[DFT-HSE06] InP, C(P)–P(In), charge 0, spin 1/2, about Cs symmetry, nucleus: P with 4 In at 2.56 to 2.57 Å, 4.33 Å from the atom with the most spin (remark: the isotropic part lacks core polarization): ³¹P HFC A_xx (principal value of smallest magnitude) = 79.6 MHz, ³¹P A-tensor principal component of second-largest magnitude = 81.2 MHz, ³¹P A-tensor principal component of greatest magnitude = 105 MHz
[DFT-HSE06] low quartz (SiO₂), Hf(Si)–P(Si), charge 0, spin 1/2, about C1 symmetry, nucleus: P with 4 O at 1.58 to 1.73 Å, part of the defect and with the most spin (remark: this charge is never the stable one; the isotropic part lacks core polarization): ³¹P HFC A_xx (principal value of smallest magnitude) = 3275 MHz, ³¹P A-tensor principal component of second-largest magnitude = 3310 MHz, ³¹P A-tensor principal component of greatest magnitude = 3736 MHz
[DFT-HSE06] GaP, Si(Ga)–V(P), charge +1, spin 1/2, about Cs symmetry, nucleus: P with 1 Si at 2.29 Å and 3 Ga at 2.39 Å, 2.29 Å from the atom with the most spin, mean of 2 alike (remark: this charge is never the stable one; the isotropic part lacks core polarization): ³¹P HFC A_xx (principal value of smallest magnitude) = 49.4 MHz, ³¹P A-tensor principal component of second-largest magnitude = 53.0 MHz, ³¹P A-tensor principal component of greatest magnitude = 99.0 MHz